trigonal Y3C2 in P-3m1 by r2SCAN+rVV10 -> G 30 GPa, Young's modulus 77 GPa
orthorhombic Co2NiGe2 in Pmma by r²SCAN -> G 98 GPa, Young's modulus 251 GPa
cubic RaRhP in P213 by r²SCAN -> G 33 GPa, Young's modulus 86 GPa
HgCd3 in P63/mmc by r²SCAN -> G 11 GPa, Young's modulus 30 GPa
Mg7Pd2Ga2 in C2/m by r²SCAN -> G 37 GPa, Young's modulus 94 GPa
TbNbRu2 in P4/mmm by r²SCAN -> G 66 GPa, Young's modulus 176 GPa
rhombohedral Ba2Zr7O16 in R-3 by r2SCAN+rVV10 -> G 88 GPa, Young's modulus 229 GPa
AlSiSe3 in P-31m by r2SCAN+D4 -> G 20 GPa, Young's modulus 51 GPa
Lu2InC in P63/mmc by r²SCAN -> G 54 GPa, Young's modulus 132 GPa
TaV3 in Fm-3m by PBEsol -> G 43 GPa, Young's modulus 119 GPa
hexagonal terbium diboride (TbB2) in P6/mmm by r²SCAN -> G 153 GPa, Young's modulus 352 GPa
monoclinic cadmium orthoarsenate (Cd3(AsO4)2) in P21/c by r2SCAN+rVV10 -> G 27 GPa, Young's modulus 71 GPa
rhombohedral Sc2NiS in R-3m by r²SCAN -> G 42 GPa, Young's modulus 109 GPa
cubic ordered Mg0.75Cd0.25Se in P-43m by r2SCAN+rVV10 -> G 16 GPa, Young's modulus 44 GPa
antiperovskite Pr3InN by r²SCAN -> G 54 GPa, Young's modulus 131 GPa
PtSeS in P3m1 by r²SCAN -> G 22 GPa, Young's modulus 54 GPa
hexagonal KNd2S3 in P63/mmc by r²SCAN -> G 31 GPa, Young's modulus 79 GPa
La5B2O2N4 in C2/m by PBEsol -> G 75 GPa, Young's modulus 190 GPa
LiLa2Sn6 in Cmmm by r²SCAN -> G 33 GPa, Young's modulus 82 GPa
monoclinic Ca2Sn3O8 in C2/m by r²SCAN -> G 51 GPa, Young's modulus 135 GPa
Zr4N in P2/m by r²SCAN -> G 61 GPa, Young's modulus 156 GPa
hexagonal PbTa3S6 in P63/mcm by r2SCAN+rVV10 -> G 47 GPa, Young's modulus 116 GPa
P2-sodium cobalt oxide by r2SCAN+rVV10 -> G 98 GPa, Young's modulus 246 GPa
cubic BaCuGa in P213 by r²SCAN -> G 20 GPa, Young's modulus 52 GPa
hexagonal YZrNi2P2 in P63/mmc by r²SCAN -> G 87 GPa, Young's modulus 220 GPa
hexagonal GdNiAl in P-62m by r²SCAN -> G 38 GPa, Young's modulus 100 GPa
monoclinic Bi2(SeO3)2(SeO4) in C2/c by r2SCAN+rVV10 -> G 24 GPa, Young's modulus 62 GPa
tetragonal NaInS2 in I-42d by r2SCAN+rVV10 -> G 8 GPa, Young's modulus 22 GPa
monoclinic barium bismuth oxide in C2/m by r²SCAN -> G 46 GPa, Young's modulus 123 GPa
pre-perovskite PbTiO3 in I4/m by r²SCAN -> G 42 GPa, Young's modulus 105 GPa; vs expt.: PbTiO3 (P4mm): Young's modulus = 81 GPa (298 K)
triclinic PtTeBr2 in P-1 by r2SCAN+rVV10 -> G 14 GPa, Young's modulus 36 GPa
tetragonal Zr4InSn7 in I-4m2 by r²SCAN -> G 58 GPa, Young's modulus 145 GPa